r²SCAN-D4/SMD//B3LYP-D4 gives the aqueous cleavage of the Si-Si bond of Si(OSiH3)(SiH3)(OH)-SiH3 (a cluster model of silicon with oxygen) by HF (with 3 extra explicit water molecules and 1 M etchant, via an associative route) (remark: this method missed its lab check; in ωB97M-V/SMD it lies below a neighboring minimum, so is no barrier from that side) a first transition-state Gibbs energy referenced to infinitely separated reactants (silicon–fluorine bond formation and 2 hydrogen transfers, 25 °C) of 39.3 kJ/mol.